First-principles data

InPd3 [#221] was studied in DFT-HSE06, where its volume equals 16.0 Å³/atom.